* InP: the InP(110) surface with 2 O and 2 H added, and 3 In removed, structure 8d0389: PBEsol energy referenced to the starting point -0.25 eV
* Au3Pd/Re(0001), 100 °C: RPBE d-band center -3.82 eV, lowest ΔE for place exchange with the second layer 0.53 eV
* tetragonal BiCuOSe (P4/nmm): r²SCAN mean atomic volume 17 Å3/atom
* full-Heusler Ru2TiSi: r²SCAN+rVV10 crystal density 8.78 g/cm³, energy relative to the most stable decomposition products -141 meV/atom, cohesive energy of the solid 6.76 eV atom⁻¹